| Crystal | Symmetry | Case | Theory | Remark | Calculated maximum bandgap in the neighbourhood of the Fermi energy [eV] | Calculated gap between the highest occupied and lowest unoccupied levels [eV] | measured |
|---|---|---|---|---|---|---|---|
| ZrSn₃S₈ | R3̄m | neutral sulfur vacancy defect (VS) (next to 3 Sn), 24-site supercell | HSE06@PBE | - | 1.091 | 1.091 | - |
| GeSiO₄ | C2 | - | PBE0 | - | 6.902 | 6.902 | - |
| Mo4SSe7 | P3m1 | neutral Se vacancy (site 6 of 7), 36-atom cell | GFN1-xTB (tight binding) | doubtful: it relaxed to a cell whose proportions differ from the given one's by over 8% | 0.438 | 0.438 | - |
| t-Se | - | - | r2SCAN+D3(BJ) | - | 1.127 | 1.127 | band gap 1.8 eV (grey (trigonal)) |